[HSE06 on r2SCAN+rVV10 geometries] free-standing (001) slab of tetragonal (P42/nmc) Hf0.5Zr0.5O2 with 4 cation layers, top and bottom each with 2 replacement(s) of one O by 2 F per 26 Å² cell, alternating atomic layers of Hf and Zr, (hkl) in the 3.6 × 3.6 × 5.2 Å setting (remark: not checked against measurements; the film left that phase as it relaxed, and what it became depends on the search): area-normalized excess energy ΔE/2A (average of both faces, relative to the crystal and free HF and H2O at 0 K) = -1.383 J/m², formation energy relative to bulk monoclinic P21/c and gas-phase HF and H2O at 0 K = -428.8 meV per cation
[r2SCAN+rVV10] substrate-free HfO2 film 6 cation layers thick, cut parallel to the (100) plane of the cubic Fm-3m crystal, surface loading of 2 H2O for every 25 Å² of each face (remark: not checked against measurements; the film left that phase as it relaxed, and what it became depends on the search): slab energy in excess of the bulk crystal and free H2O at 0 K, divided by the total area of both surfaces = -0.542 J/m², formation energy relative to monoclinic P21/c bulk and gas-phase H2O at 0 K = 60.0 meV per cation
[PBEsol on r2SCAN+rVV10 geometries] a free-standing (110) film of 10 cation layers cut from rock salt (Fm-3m) GaN, 2×2 cell, with 3 H2O taken up on each face per 50 Å² cell (remark: not checked against measurements; the film's outer layers changed phase): slab energy in excess of the bulk crystal and free H2O at 0 K, divided by the total area of both surfaces = -1.367 J/m², energy relative to bulk wurtzite (P63mc) and isolated H2O at 0 K = 658.6 meV per cation